Computed values

RuPdGe (P4/nmm) by r²SCAN => theoretical density 10.12 g cm⁻³, ⟨d_NN⟩ 2.451 angstrom, a-axis length 3.811 angstrom, length of lattice vector c 6.329 angstrom, ⟨d_NN⟩ (Ru site, 12-fold coordination) 2.723 angstrom
CdZn3O4 (Pm) by GGA-PBE => theoretical density 5.790 g cm⁻³, ⟨d_NN⟩ 2.016 angstrom, a-axis length 5.436 angstrom, b-axis length 3.347 angstrom, length of lattice vector c 5.873 angstrom, β (conventional cell) 90.36 deg
2H-barium manganese trioxide (P63/mmc) by GGA-PBEsol (remark: not the ground state) => theoretical density 5.906 g cm⁻³, ⟨d_NN⟩ 2.089 angstrom, a-axis length 5.671 angstrom, length of lattice vector c 4.851 angstrom, ⟨d_NN⟩ (Mn site, 6-fold coordination) 1.901 angstrom [experiment: a = 5.694, c = 4.806 Å (hexagonal); BaMnO3 (β, hexagonal, P63/mmc): density = 6.07 g/cm³ (pycnometry)]
Y2Ag5Al (R-3m) by GGA-PBE => theoretical density 7.576 g cm⁻³, ⟨d_NN⟩ 2.926 angstrom, a-axis length 4.880 angstrom, length of lattice vector c 23.73 angstrom, ⟨d_NN⟩ (Y site, 14-fold coordination) 3.179 angstrom
elemental iron (I-43m) by GGA-PBE => theoretical density 7.708 g cm⁻³ [experiment: Fe (Im-3m): density = 7.86 g/cm³ (pure)]
YInN2 (Imm2) by GGA-PBE => theoretical density 6.871 g cm⁻³, ⟨d_NN⟩ 2.355 angstrom, a-axis length 4.848 angstrom, b-axis length 4.850 angstrom, length of lattice vector c 19.05 angstrom
BiTi2SbO6 (Cm) by GGA-PBE => theoretical density 6.176 g cm⁻³, ⟨d_NN⟩ 1.984 angstrom, a-axis length 5.446 angstrom, b-axis length 5.475 angstrom, length of lattice vector c 9.428 angstrom, β (conventional cell) 91.81 deg
ordered LuGa0.5In0.5O3 (P-6m2) by LDA => theoretical density 8.376 g cm⁻³, ⟨d_NN⟩ 2.033 angstrom, a-axis length 3.499 angstrom, length of lattice vector c 11.79 angstrom, ⟨d_NN⟩ (In site, 5-fold coordination) 2.061 angstrom